Simulation summary

rock-salt InAs (Fm-3m), Sc substituting for In, 1 in 16 by GGA-PBEsol → DOS within ~0.4 eV of EF 0.526 states/eV per atom
Cd2ZnSSe2 (P3m1), (11-20) surface, 4.1 Å film by HSE06 hybrid DFT → calculated direct gap Eg,dir 3.052 eV
InTi2 (I4/mmm, no. 139), Zr(Ti), 1 in 18 by r2SCAN meta-GGA → ΔE_sub 0.1 eV
GePd5 (C2/m, no. 12), (110) face, 13.3 Å film by r2SCAN meta-GGA → surface energy σ 1.4 J/m^2
CGaNbTi (P6_3mc, no. 186) by SevenNet-0 (machine-learned potential) → C44 60.87 GPa, Poisson's ratio (Voigt–Reuss–Hill average) 0.321
Ti2CoNiSi2 (Pmc21), (010) surface, 20.7 Å film by r2SCAN+rVV10 → work function Φ 3.8 eV
Cu2MoO7W (P-1, no. 2) by r2SCAN meta-GGA → mean interatomic distance between tungsten and its 4 nearest neighbouring atoms 1.836 Å
HfCoSi2 (Cmcm), (001) surface, 3.9 Å film by r2SCAN meta-GGA → mean nearest-neighbour distance 2.424 Å, z_max − z_min of the slab's atomic positions 2.287 Å, closest atom–atom distance 2.282 Å
Co3Fe (R-3m, no. 166), (11-20) face, 7.4 Å film by HISS (remark: doubtful) → work function Φ 4.2 eV
Zr4GaB (P4/mcc) by r2SCAN meta-GGA → DOS within ~0.4 eV of EF 0.996 states/eV per atom
CSi12Sn3 (Fmm2, no. 42) by PET-MAD-S 1.6 (machine-learned potential) → shear modulus (VRH average) 51.13 GPa, polycrystalline Young's modulus (Hill) 127.1 GPa, highest zone-center phonon frequency of the computed cell 640.7 cm⁻¹, Poisson's ratio (Voigt–Reuss–Hill average) 0.243, longitudinal sound velocity vl (polycrystalline) 6.548 km/s, polycrystalline transverse sound velocity 3.815 km/s
TiAl3 (I4/mmm), Au substituting for Al (site 5 of 5), 2.08% Au by HLE17 → DOS within ~0.4 eV of EF 0.455 states/eV per atom
BeGeN2 (Pna2_1, no. 33), (010) face, 11.8 Å film by GGA-PBEsol → conduction band minimum below the vacuum level 3.5 eV
FrO2Y (P6_3/mmc, no. 194), (11-20) face, 8.9 Å film by HSE06 hybrid DFT → conduction band minimum below the vacuum level 0.9 eV
GaIr2Ti (P4/mmm, no. 123), Sn(Ga), 1 in 8 by r2SCAN+SOC → ΔE_sub 1.2 eV
NbRh3 (Pm-3m) by r2SCAN meta-GGA → cell length a 3.869 Å, density 11.51 g/cc, mean nearest-neighbour distance 2.736 Å, mean interatomic distance between niobium and its 12 nearest neighbouring atoms 2.736 Å; vs lab value: a = 3.865 Å (L1_2)
Ag3Au2 (Fdd2, no. 43), (100) face, 9.7 Å film by r2SCAN+SOC → work function Φ 4.7 eV
F6ScZr (Fm-3m, no. 225), Lu(Zr), 1 in 4 by MS-PBEl (remark: doubtful: it includes the strain energy of another functional's geometry) → ΔE_sub -2.8 eV
BiMgPSr2 (Cmc2_1, no. 36) by GGA-PBEsol → compression modulus 38 GPa
baryte-type caesium permanganate, (001) face, 11.9 Å film by HISS+SOC → valence band maximum below the vacuum level 9.0 eV
Al8Cu7IrO16 (P2/m, no. 10), far pair by HSE06 hybrid DFT → calculated widest gap in the density of states around EF 1.053 eV, calculated energy gap between occupied and unoccupied states 0.294 eV, total spin magnetic moment of the cell 4 μ_B, maximum atom-resolved spin moment 0.879 μ_B
LISe (LiInSe2) (I4_1/amd, no. 141) by HISS → calculated band-gap energy 1.5 eV; vs lab value: LiInSe2 (Pna21): band gap = 2.86 eV
IrCu3 (P63/mmc) by r2SCAN meta-GGA → DOS within ~0.2 eV of EF 0.891 states/eV per atom
CuGa2Hf6 (P-62m, no. 189), Ga(Hf)^{0} (14-fold site), 27-atom cell by GGA-PBEsol → DOS within ~0.4 eV of EF 0.851 states/eV per atom
B2Hf2In (Cmmm, no. 65), (110) face, 12.1 Å film by r2SCAN meta-GGA → mean nearest-neighbour distance 2.269 Å, z_max − z_min of the slab's atomic positions 11.18 Å, closest atom–atom distance 1.703 Å
Ag2CaMg5 (Immm, no. 71), (100) face, 7.2 Å film by r2SCAN meta-GGA → DOS within ~0.2 eV of EF 0.528 states/eV per atom
Ni6Se2Sn (Cm, no. 8) by HSE06 hybrid DFT → DOS within ~0.4 eV of EF 0.399 states/eV per atom
CaZrP (P4/nmm) by HSE06 hybrid DFT → calculated band-gap energy 0.0 eV
CdHg2SeTe2 (Cmc2_1, no. 36), (010) face, 7.8 Å film by r2SCAN meta-GGA → surface energy σ 0.2 J/m^2
zinc aluminum selenide (ZnAl2Se4) (I4_1/amd, no. 141) by HSE06 hybrid DFT → calculated widest gap in the density of states around EF 2.494 eV, calculated energy gap between occupied and unoccupied states 2.494 eV; vs lab value: ZnAl2Se4 (phase not stated): band gap = 3.68 eV (single crystal, 10 K, direct, A exciton series limit, E||c, excitonic reflection spectra)
Hf2O6PbSr (Cm, no. 8) by SevenNet-l3i5 (machine-learned potential) → compression modulus 101 GPa
In2OTi6 (Fm-3m, no. 225) by HSE06 hybrid DFT → calculated direct gap Eg,dir 0.408 eV